Sr4Hf3SnO12 (P-1), interstitial H
functional: r2SCAN with HSE06 band edges
transition level above valence band (+1/-1): 4.16 eV
transition level below conduction band (+1/-1): 1.76 eV

rhombohedral Sr₇Zr(BO₃)₆ (R3̄), B monovacancy
functional: HSE
transition level above valence band (-1/-3): 3.37 eV
transition level below conduction band (-1/-3): 2.50 eV

rhombohedral Bi₃InSe₆ (R3m), Se monovacancy, 3a position with (x, y, z) = (0, 0, 0.41)
functional: r2SCAN+rVV10 with HSE06 band edges
remark: further charges may be stable
transition level above valence band (+2/0): 0.62 eV
transition level below conduction band (+2/0): 0.36 eV

monoclinic Ag₂HgGeTeS₃ (Cm), S monovacancy, site multiplicity 4, Wyckoff letter b, coordinates 0.35, 0.28, 0.23
functional: DD-RSH-CAM
remark: further charges may be stable
transition level above valence band (+2/0): 0.32 eV
transition level below conduction band (+2/0): 0.65 eV

In2Te3 (I41md), F on Te's site, site 8b at 0 0.24 0.23
functional: DD-RSH-CAM
transition level above valence band (+1/-1): 1.20 eV
transition level below conduction band (+1/-1): 1.11 eV

monoclinic CaAcAgTe₃ (P2₁/m), F at the Te position, atomic position 2e: 0.57, 0.25, 0.34
functional: HSE
transition level above valence band (+1/0): 1.45 eV
transition level below conduction band (+1/0): 0.03 eV

trigonal Mg₂ZnO₃ (P3̄m1), Li at the Mg position
functional: r2SCAN with HSE06 band edges
remark: further charges may be stable
transition level above valence band (0/-1): 1.00 eV
transition level below conduction band (0/-1): 3.97 eV

rhombohedral Li₈PbO₆ (octalithium plumbate) (R3̄), antisite Li on the Pb sublattice
functional: DD-RSH-CAM
transition level above valence band (-2/-3): 3.35 eV
transition level below conduction band (-2/-3): 2.51 eV

RbPaS3 (Pm-3m), interstitial H
functional: r2SCAN+rVV10 with HSE06 band edges
transition level above valence band (+1/0): 1.61 eV
transition level below conduction band (+1/0): 0.51 eV
transition level above valence band (0/-1): 1.64 eV
transition level below conduction band (0/-1): 0.49 eV

monoclinic GaAl₇N₈ (Cm), Si at the Ga position
functional: HSE
transition level above valence band (+1/0): 5.17 eV
transition level below conduction band (+1/0): 0.06 eV

trigonal Li₃DySb₂ (P3̄m1), Dy self-interstitial
functional: r2SCAN with HSE06 band edges
remark: 4f levels left out
transition level above valence band (+3/+2): 0.06 eV
transition level below conduction band (+3/+2): 0.06 eV
transition level above valence band (+2/+1): 0.10 eV
transition level below conduction band (+2/+1): 0.03 eV
transition level above valence band (+1/0): 0.12 eV
transition level below conduction band (+1/0): 0.01 eV

orthorhombic CuHgSeBr (Pmma), Mg at the Cu position
functional: HSE
transition level above valence band (+1/-1): 1.64 eV
transition level below conduction band (+1/-1): 0.18 eV